r2SCAN+rVV10 run on Cu2GeTe3 (#44) finished: ⟨q_Bader⟩(Cu) = 0.19 e, ⟨q_Bader⟩(Ge) = 0.39 e, ⟨q_Bader⟩(Te) = -0.26 e
r2SCAN+rVV10 run on ordered SrTe0.8S0.2 (#139) finished: C11 = 69.2 GPa, C12 = 33.9 GPa, C13 = 11.5 GPa, C33 = 93.7 GPa, C44 = 17.6 GPa, C66 = 40.6 GPa